BeSO4 in I-43d, No. 220
functional: G0W0 with the Bethe-Salpeter equation (from r2SCAN)
computed optical gap by G0W0 and the Bethe-Salpeter equation: 9.27 eV
energy of the lowest direct exciton by G0W0 and the Bethe-Salpeter equation: 9.32 eV
computed binding energy of the exciton that the optical gap counts: 1.34 eV

KP4N7 in Pnma, No. 62
functional: G0W0 with the Bethe-Salpeter equation (from r2SCAN)
computed optical gap by G0W0 and the Bethe-Salpeter equation: 5.64 eV
energy of the lowest direct exciton by G0W0 and the Bethe-Salpeter equation: 5.68 eV
computed binding energy of the exciton that the optical gap counts: 0.63 eV

Ca2PO3N in Pnma, No. 62
functional: G0W0 with the Bethe-Salpeter equation (from r2SCAN)
computed optical gap by G0W0 and the Bethe-Salpeter equation: 5.98 eV
energy of the lowest direct exciton by G0W0 and the Bethe-Salpeter equation: 5.98 eV
computed binding energy of the exciton that the optical gap counts: 0.59 eV

Zn2RbPS in I4mm, No. 107
functional: G0W0 with the Bethe-Salpeter equation (from r2SCAN)
computed optical gap by G0W0 and the Bethe-Salpeter equation: 2.89 eV
energy of the lowest direct exciton by G0W0 and the Bethe-Salpeter equation: 2.93 eV
computed binding energy of the exciton that the optical gap counts: 0.24 eV

CaRbH3 in Pm-3m, No. 221
functional: G0W0 with the Bethe-Salpeter equation (from r2SCAN)
computed optical gap by G0W0 and the Bethe-Salpeter equation: 5.39 eV
energy of the lowest direct exciton by G0W0 and the Bethe-Salpeter equation: 5.40 eV
computed binding energy of the exciton that the optical gap counts: 0.81 eV

InZn2LiSe4 in P-42m, No. 111
functional: G0W0 with the Wannier-Mott model (from r2SCAN)
remark: with the Wannier-Mott model standing in for that equation
computed optical gap by G0W0 and the Bethe-Salpeter equation: 2.55 eV

LiOH in P4/nmm, No. 129
functional: G0W0 with the Bethe-Salpeter equation (from r2SCAN)
computed optical gap by G0W0 and the Bethe-Salpeter equation: 6.91 eV
energy of the lowest direct exciton by G0W0 and the Bethe-Salpeter equation: 6.91 eV
computed binding energy of the exciton that the optical gap counts: 1.39 eV

CsPH2 in P2_1/m, No. 11
functional: G0W0 with the Bethe-Salpeter equation (from r2SCAN)
computed optical gap by G0W0 and the Bethe-Salpeter equation: 3.11 eV
energy of the lowest direct exciton by G0W0 and the Bethe-Salpeter equation: 3.11 eV
computed binding energy of the exciton that the optical gap counts: 1.12 eV